Calculated properties

Calculations on NaLiSrSiO₄ [I4̄, tetragonal] (under biaxial strain of -3% in the (001) plane) with DFT-r2SCAN yield an atomic volume of 11.7 Å³ per atom.

In the lab, ZnO (wurtzite, P63mc) shows a band gap of 3.37 eV (bulk). Calculations on ZnO (zinc oxide) [P6₃mc, hexagonal] with SCAN yield a computed direct gap Eg,dir of 1.106 eV.

With GFN1-xTB (tight binding), we obtain for Zr₃S₂Se₄ [R3, rhombohedral] (+1% uniaxial deformation along [0001]) (remark: doubtful: it relaxed to a cell whose proportions differ from the given one's by over 8%) a ΔE vs. the undeformed cell of 0.321 meV atom⁻¹ and a σ (uniaxial, tension positive) of 0.444 GPa.

Calculations on GaAl₂BN₄ [I4̄2m, tetragonal] with PET-OMAD-S (machine-learned potential) yield a compression modulus of 221 GPa.

Calculations on WAlS₄ [Cmmm, orthorhombic] with DFT-PBEsol yield an atomic volume of 18.6 Å³ per atom.

With EAM (force field), we obtain for Pd8CuAu [Cmmm] a transverse wave speed cT in a polycrystalline solid of 1.928 km s⁻¹ and a Debye temperature from elastic wave velocities of 264.7 K.

Calculations on ordered PbS₀.₈Te₀.₂ [C2/m, monoclinic] with PET-OMAD-S (machine-learned potential) yield a VRH shear modulus G of 25.84 GPa, an E_Hill of 65.92 GPa, a Hill-averaged Poisson ratio of 0.276, a speed of sound (longitudinal, polycrystalline) of 3.252 km s⁻¹, a transverse wave speed cT in a polycrystalline solid of 1.809 km s⁻¹ and a Debye temperature from elastic wave velocities of 199.5 K.

Calculations on PtCu [P4/nmm, tetragonal] (at the lattice parameters of PtAu) with optB88-vdW yield a computed band-gap energy of 0.00 eV.

With DFT (LDA), we obtain for Sc₂Ga₃AlN₆ [Cmmm, orthorhombic] a computed direct gap Eg,dir of 0.734 eV.

With LAK, we obtain for InSnSb₂ [R3̄m, rhombohedral] a computed band-gap energy of 0.00 eV.

With MS1, we obtain for TiRuAl₄ [Cmmm, orthorhombic] a density of states within about 0.2 eV of the Fermi energy of 0.333 states/eV per atom.

Calculations on CdZn2STeSe [C2] with DFT-HSE06 yield a computed band-gap energy of 1.84 eV.